Crystal & Space group & Case & Method & Remark & Result \\
\hline
InGaZnO₄ (amorphous) & - & In atom (bonded to 5 O; to 6 O without the defect; 2.87 Å from the defect) at interstitial H (charge -1; as H on metal; nearest metals Zn at 1.7 Å, In at 1.9 Å, Zn at 2.7 Å, In at 2.9 Å and Ga at 3.3 Å) & LAK on r2SCAN geometries & such values missed their lab check, which had only other elements; a learned potential made the glass; usually not the lowest form at this charge; includes a lasting rearrangement of the glass & ¹¹⁵In NQCC (C_Q) 123 MHz \\
clean Si(001)-2×1, with one Sb atom just under the site & - & reaction SiH2Cl2(g) → SiHCl2* + H* (dissociative adsorption) at the two atoms of one dimer (bare Si and bare Si), 2.36 nm² cell & HSE06-D3(BJ)//r2SCAN+rVV10 & r2SCAN+rVV10 missed its lab check on barriers; its electronic state is in doubt & Ea from the adsorbed state 0.26 eV; saddle-point energy relative to the separated reactants -0.31 eV; reverse activation energy 2.02 eV; max(Ej − Ei) over all states i and later states j of the reaction path 0.26 eV \\
CaF2(111) & - & reaction Ca* + 2 F* + 2 Sn(acac)2(g) → Ca vacancy + Ca(acac)2(g) + 2 SnF(acac)(g) at a top Ca atom (originally bonded to 7 F), 1.52 nm² cell & r2SCAN+rVV10 & this method missed its lab check on which materials etch & overall reaction energy per atom removed 4.93 eV \\
alpha-Si₃N₄ & - & Nb(Si), substitutional on Wyckoff letter c (multiplicity 6), nitrogen coordination number 4, mean neighbour distance 1.74 Å & HSE06 & - & dNN(Nb–N) at q = -3 2.00 Å; distance of the Nb atom from the lattice site, charge -3 0.37 Å \\
Ti(CH3)CpCl2 adsorbed on Al-terminated γ-TiAl(110) & - & - & rev-vdW-DF2 & this method missed its lab check & formation energy relative to Ti(s), CH₄(g), HCl(g) and H₂(g) 1.84 eV \\
clean Ru(0001) & - & reaction RuCp2 → C10H9Ru* + H* (by C-H scission; RuCp2 = bis(cyclopentadienyl)ruthenium) at a full inhibitor layer of butanethiol (bound by BuSH → C4H9S* + ½ H2; 5.7 per nm²), less one molecule per cell,, 1.57 nm² slab cell, gas phase at 10 Pa & transition-state theory on optB88-vdW//r2SCAN+rVV10 & not checked against measurements; an unconfirmed saddle; with estimated vibrations & activation energy for reaction out of the adsorbed state from the Arrhenius equation at 250 °C 1.15 eV; log10(k/s⁻¹) from the adsorbed state at 250 °C 1.0; log kb (base 10, backward reaction, s⁻¹) at 250 °C 9.8; log10 of the reaction probability at 250 °C -9.9 \\
gaseous V(OMe)2 & - & name: dimethoxovanadium & ωB97M-V without VV10//ωB97X-D3(BJ) & - & permanent dipole moment 0.02 D \\
a single Cu adatom on θ-TaN(0001), with a full layer of NH in the places of the next N & - & - & RPBE & the same calculation in r2SCAN+rVV10 missed its lab check on barriers; an idealized termination & Ed (hopping, easiest direction) 0.269 eV \\
gas-phase dissociation MoF5(NHMe)⁺ → MoF5⁺ + NHMe & - & - & ωB97M-V//ωB97X-D3(BJ) & not checked against measurements; the ion is at best metastable & D(0 K) 2.50 eV \\
tetragonal TiAl₃ & I4/mmm & sodium diffusion via vacancies, Al-site substitutional–vacancy pair, vacancy also on the Al site & optB86b-vdW on r2SCAN geometries & not checked against measurements; the host rearranges differently round the pair and the lone vacancy & Eb(solute–vacancy), with Eb > 0 for attraction 0.10 eV \\
4H-SiC (P63mc) with As on 6.25% of the Si sites (3.0×10²¹ cm⁻³) & - & periodic array of neutral dopants, site beside 4 C (quasi-cubic), at the undoped r2SCAN lattice, site symmetry 3m, no spin-orbit coupling & LAK on r2SCAN geometries & not checked against measurements; another form is close in energy, and other methods may prefer it; the Fermi level is uncertain & EF − EC 0.394 eV \\
amorphous multicomponent oxide with In, Ga and Zn cations in a mole ratio of 2:3:1 & - & O atom (bonded to 2 In, 1 Ga and 1 Zn; to 1 In, 1 Ga and 1 Zn without the defect; 3.67 Å from the defect) at an O vacancy (charge +2; the missing O was bonded to 1 In, 2 Ga and 1 Zn; nearest metals Ga at 1.9 Å, Ga at 2.2 Å, Zn at 2.3 Å, In at 2.7 Å and Ga at 3.0 Å) & HSE06 on r2SCAN geometries & such values missed their lab check; a learned potential made the glass & ¹⁷O quadrupolar coupling constant C_Q 4.33 MHz \\
amorphous multicomponent oxide with In, Ga and Zn cations in a mole ratio of 2:1:2 & - & O atom (bonded to 2 In and 2 Zn; 3.49 Å from the defect) at an O vacancy holding one H (charge +1; as H on metal; the missing O was bonded to 3 In and 1 Zn; nearest metals Zn at 1.8 Å, In at 2.2 Å, In at 2.4 Å, In at 2.6 Å and In at 3.2 Å) & LAK on r2SCAN geometries & such values missed their lab check; a learned potential made the glass & ¹⁷O quadrupolar coupling constant C_Q 3.44 MHz \\
hexagonal NaHg₂ & P6/mmm & at the r2SCAN equilibrium geometry & HSE06 & the lattice has imaginary phonons at 295 K in one or more functionals & ρ₀λ product along a (constant mean free path approximation) 15.0 ×10⁻¹⁶ Ω m²; product of bulk resistivity and electron mean free path for current along c, with constant mean free path 10.2 ×10⁻¹⁶ Ω m²; ρ0λ from the directionally averaged conductivity in the constant-mean-free-path approximation 13.0 ×10⁻¹⁶ Ω m² \\
WO3 & P21/c & interstitial B & HSE06 & - & dNN(B–O) at q = +3 1.37 Å; dNN(B–O) at q = +2 1.36 Å; dNN(B–O) at q = +1 1.35 Å \\
aqueous reaction HCl + [Si(OH)3(OAl(OH)3)]⁻ → Si(OH)4 + [AlCl(OH)3]⁻ & - & in pure water, 1 M undissociated molecules, continuum solvation only & ωB97M-V/SMD//B3LYP-D4 & checked against only a few measurements & G(products) − G(reactants) at 25 °C -27.8 kJ/mol; reaction energy (electronic, no ZPE or thermal corrections) -20.7 kJ/mol \\
gas-phase reaction Ir(Me-amd)(CO)2 → Ir(CO)2 + Me-amd & - & Me-amd: N,N'-dimethylacetamidinate & ωB97M(2)//PBE0-D3(BJ) & not checked against measurements; spin-orbit coupling is treated only roughly & ΔH_298K of reaction 440.4 kJ/mol \\
amorphous HfO2 with 6.7 OH per nm² & - & C atom (bonded to 2 H, C and S) of intact adsorbed HexSH, coverage 0.84 per nm² & HSE06 ΔSCF on r2SCAN+rVV10 geometries & its lab check passed, but had no case like this; one small patch, and a learned potential made the glass & C 1s core ionization energy (relative to the vacuum level of the surface with no adsorbate, calibrated using one experimental peak) 290.19 eV \\
cubic Ir & Fm3̄m & Hᵢ, in equilibrium with H₂ at 1 bar, compound phases excluded & r²SCAN & - & log10 of the hydrogen solubility (atoms per host atom) at 100 °C -16.3; log10 of the hydrogen solubility (atoms per host atom) at 400 °C -10.2; log10 of the hydrogen solubility (atoms per host atom) at 800 °C -7.4 \\
gas-phase reaction In(NMe2)3 → InH(NMe2)2 + MeN=CH2 & - & - & transition-state theory on ωB97M(2)//PBE0-D3(BJ) & not checked against measurements & log10 k∞ (s⁻¹) at 200 °C -5.2; log10 k∞ (s⁻¹) at 300 °C -2.0; log10 k∞ (s⁻¹) at 400 °C 0.4 \\
reaction of the SiGe model cluster SiH₂(GeH₃)-GeH₃ with HF₂⁻ and NH₄⁺ in water that breaks the Si–Ge bond & - & associative mechanism, 3 additional explicit waters, preformed etchant complex at 1 mol/L & ωB97M-V/C-PCM//B3LYP-D4 & this method missed its lab check; rough, as its top isn't a saddle; ωB97M-V's barriers for Ge and SiGe are far above those from measured etch rates & Gibbs energy of activation at 25 °C taken as the largest increase from the reactants or any preceding minimum 93.0 kJ/mol; common logarithm of the transition-state theory (TST) rate per bond per second with 1 molar pre-associated etchant at 25 °C -3.5 \\
GaN & - & Ruᵢ & r²SCAN & this charge state isn't settled & ruthenium Bader net charge at a total defect charge of 0 0.03 e \\
In3AlAs4 & P-43m & interstitial Ta, an ordered alloy & r2SCAN+rVV10 & the spin is unsure; a lower state may be missing & number of unpaired electrons (q = +5) 0.0; number of unpaired electrons (q = +4) 1; number of unpaired electrons (q = +3) 2; number of unpaired electrons (q = +1) 2; m_loc(Ta), q = +4, PAW-sphere projection 0.54 Bohr magnetons; m_loc(Ta), q = +3, PAW-sphere projection 0.90 Bohr magnetons \\
fluorinated rutile SnO₂(110) surface (4.7 terminal and 4.7 bridging F per nm²) after adsorption of 1.6 HF per nm² & - & reaction HF(g) → HF(surface, split or whole), A = 1.29 nm² per surface cell & RPBE//r2SCAN+rVV10 & not checked against measurements; sensitive to the slab's thickness & mean ΔE_rxn from zero up to this coverage -0.01 eV; mean energy of reaction for raising the coverage from 0.8 per nm² to this value -0.01 eV \\
gaseous Rh(NMe2) & - & name: (dimethylamido)rhodium & ωB97M-V//ωB97X-D3(BJ) & - & weight of Rh-centered 4d orbitals in the vertical-ionization hole orbital 97 %; root-mean-square radius of the orbital emptied on vertical ionisation 1.0 Å \\
cubic ZrNi₄Zn & F4̄3m & at the r2SCAN equilibrium geometry & LAK + Boltzmann transport with a constant mean free path & the same calculation in r2SCAN missed its lab check & low-field Hall coefficient R0 at T = 295 K 2.61 ×10⁻¹⁰ m³/C \\
reaction Al(CH3CH(CH2)CH3)2(dmap)* → Al(CH3CH(CH2)CH3)2* + dmap* on Al-terminated θ-CuAl2(001) & - & dmap: 1-dimethylamino-2-propoxide & harmonic transition-state theory on rev-vdW-DF2 & this method missed its lab check on barriers; the barrier may be too low, as DFT didn't follow the whole path; DFT didn't follow the whole path & log10 of the forward rate constant in s⁻¹ at 200 °C 4.9; log10 of the forward rate constant in s⁻¹ at 300 °C 6.4; log10 of the forward rate constant in s⁻¹ at 400 °C 7.4; log10(k_rev/s⁻¹) at 300 °C, per site at unit coverages 5.4; log10 of the reactive sticking coefficient at 300 °C 0.0 \\
polar orthorhombic (Pca21) ZrO2 with Al on 3.12% of the cation sites, Sc on 3.12% of the cation sites and compensating vacancies on 1.56% of the O sites & - & stress-free, one quasi-random Zr30AlScO63 cell, uniform polarization reversal with the polar and spacer layers swapping roles & LDA & the same calculation in r2SCAN+rVV10 missed its lab check; real films switch at far lower fields & forward intrinsic coercive field (maximum-slope estimate from the switching path) 9.3 MV/cm; intrinsic switching field from the maximum slope of the energy path, backward 6.6 MV/cm \\
clean TiN(100) & - & reaction RuO4 → RuO4* (between the inhibitors) at a full inhibitor layer of acetylacetone (enol) (bound by Hacac → C5H7O2* + ½ H2; 3.4 per nm²), 1.78 nm² slab cell, gas phase at 10 Pa & transition-state theory on rev-vdW-DF2//r2SCAN+rVV10 & not checked against measurements; each molecule is taken to wait as the bound ion; from a constrained structure, not a true saddle; other bonds change too; the top may be a constrained point on the way into the layer; with estimated vibrations & log kb (base 10, backward reaction, s⁻¹) at 250 °C -8.2 \\
indium gallium oxide (amorphous, 1 In per 5 Ga) & - & O atom (bonded to 3 Ga; to 4 Ga without the defect; 3.12 Å from the defect) at an O vacancy (charge +2; the missing O was bonded to 1 In and 3 Ga; nearest metals In at 2.0 Å, Ga at 2.2 Å, Ga at 2.4 Å, Ga at 2.8 Å and Ga at 3.3 Å) & r²SCAN & such values missed their lab check; a learned potential made the glass; includes a lasting rearrangement of the glass; the sign means little, as η is near 1 & ¹⁷O quadrupolar coupling constant C_Q -4.24 MHz; quadrupolar asymmetry parameter ηQ 0.92 \\
Cu₂O(100) surface bearing 5.6 bridging OH groups per nm², representing the native oxide of copper & - & reaction O-H* + Hf(OiPr)4 → O-Hf(OiPr)3* + iPrOH (Hf(OiPr)4 = tetraisopropoxohafnium), 1.43 nm² slab cell, gas phase at 10 Pa & transition-state theory on optB88-vdW//r2SCAN+rVV10 & r2SCAN+rVV10 missed its lab check on sticking probabilities; crowded by its periodic images & log kb (base 10, backward reaction, s⁻¹) at 250 °C 10.9; log10 of the reaction probability at 250 °C 0.0 \\
dimerized Si(100)-(2×1) surface saturated with one H atom per dimer atom & - & Si2H6 adsorbed, slab cell with a surface area of 1.18 nm² & rev-vdW-DF2//r2SCAN+rVV10 & not checked against measurements & adsorption energy for molecular (undissociated) adsorption, negative if favorable -0.36 eV \\